Ba$_2$Hg (space group I4/mmm) by DFT-r2SCAN -> r2SCAN square-wire resistivity ρ (w = 8 nm, T = 300 K) 49.5 uOhm cm